Simulation summary

β-AlGaO₃, (1 0 0) surface plane, 17.7 Å thick by GGA-PBE => electron affinity 3.84 eV
Mg2CdZnO4 [Pm], neutral Mg-on-Zn antisite, 32-atom cell by PBE0@PBE => calculated widest band gap in the vicinity of the Fermi level 3.524 eV, calculated HOMO-LUMO energy gap ΔE_HL 3.524 eV
PtAuSn₈ intermetallic [No. 21], (0 1 0) surface plane, 5.9 Å thick by GGA-PBE => workfunction 4.06 eV
GeC₃O₈ [No. 5], N at the O position (site 4 of 4), x_N = 6.25% by GGA-PBE => total magnetization of the cell 1 μB, largest atomic spin magnetic moment 0.517 μB
Mo₃WP₄Br₄, atomically thin sheet by GGA-PBEsol => calculated bandgap 0.26 eV
defect chalcopyrite ZnAl₂Se₄, neutral Al monovacancy (site 1 of 2), 35 atoms per supercell, pure elements as reference by SevenNet-l3i5+D3(BJ) (machine-learned potential) (remark: doubtful) => formation enthalpy 3.90 eV
rutile OsO₂, vanadium at the Os position, 1 in every 8 substituted by GGA-PBEsol => near-Fermi-level density of states (DOS, window half-width ≈ 0.4 eV) 0.715 states/eV per atom
Cd5S3Se2 [R3m], (11-20) surface, 6.4 Å film by revPBE+D3 => ionization energy 5.71 eV
magnesium cadmium zinc oxide MgCd₂Zn₃O₆ [No. 5], (1 0 0) surface plane, 10.1 Å thick by r²SCAN (remark: doubtful: it includes the strain energy of another functional's geometry) => surface energy σ 0.98 J/m2
orthorhombic perovskite SrRuO₃, (0 0 1) surface plane, 11.1 Å thick by PBE+rVV10L (remark: doubtful: it includes the strain energy of another functional's geometry) => surface energy σ 1.32 J/m2
gallium aluminum nitride GaAlN₂ [No. 156], (112̄0) surface plane, 4.7 Å thick by DFT-LDA (remark: doubtful: it includes the strain energy of another functional's geometry) => surface energy σ 2.39 J/m2
Zn2SSe [R3m], (11-20) surface, 5.8 Å film by MACE-MPA-0 (machine-learned potential) => surface energy σ 0.38 J/m2
LiGaSeS [Cm] by GGA-PBEsol => Voigt–Reuss–Hill shear modulus 16.13 GPa, Young's modulus E in the Hill approximation 42.63 GPa, maximum zone-centre vibrational frequency of the computational cell 498.0 cm^-1, ΔE_mix vs. R3m LiGaS₂ and R3m LiGaSe₂ 3.717 meV per atom, Poisson's ratio ν_H in the Hill approximation 0.322, polycrystalline longitudinal sound velocity 4.112 km s⁻¹
Ga₆PN₅ [No. 157] by PET-OMat-S (machine-learned potential) => polycrystalline longitudinal sound velocity 6.935 km s⁻¹, speed of sound (shear waves, polycrystal) 4.093 km s⁻¹, Debye characteristic temperature from elastic data 573.6 K
GeS₂, atomically thin sheet by GGA-PBE => ionization energy 5.68 eV
RuO2 [P42/mnm], (100) surface, 8.9 Å film by GGA-PBE => workfunction 5.72 eV [experimental value: RuO2 (tetragonal, P42/mnm): work function = 5.2 eV]
In₅P₂As₂Sb [No. 119], (1 0 0) surface plane, 6.4 Å thick by DFT-LDA => electron affinity 4.87 eV
indium gallium aluminum nitride InGaAl₂N₄ [No. 8], neutral Al monovacancy (site 4 of 4), 32 atoms per supercell, pure elements as reference by GGA-PBEsol => formation enthalpy 9.12 eV
Sn4Ge2HfSiO16 [Fmmm] by GGA-PBEsol => calculated widest band gap in the vicinity of the Fermi level 0.788 eV, calculated HOMO-LUMO energy gap ΔE_HL 0.788 eV
scandium aluminum indium nitride Sc₃AlIn₂N₆ [No. 12], (1 0 0) surface plane, 14.1 Å thick by DFT-LDA (remark: doubtful: the gap is so narrow that the bands may be crossed or inverted) => calculated lowest direct bandgap 0.113 eV
LaMn₂Li₃ intermetallic [No. 191], Y at the La position, 1 in every 6 substituted by vdW-DF-C09 => near-Fermi-level density of states (DOS, window half-width ≈ 0.4 eV) 0.835 states/eV per atom, total magnetization of the cell 0.051 μB, largest atomic spin magnetic moment 3.430 μB
hcp Co [P63/mmc] by PW91 => near-Fermi-level density of states (DOS, window half-width ≈ 0.2 eV) 0.891 states/eV per atom, spin polarisation near the Fermi level -64.58 %, largest atomic spin magnetic moment 1.681 μB [experimental value: ordered moment = 1.72 μB (for Co, 0 K, neutron diffraction)]
titanium niobium oxide TiNbO₄ [No. 119], (1 0 0) surface plane, 3.9 Å thick by BLYP => workfunction 3.67 eV
PtNiGeSi [Pmn21], (100) surface, 7.1 Å film by r²SCAN (remark: doubtful: it includes the strain energy of another functional's geometry) => surface energy σ 1.59 J/m2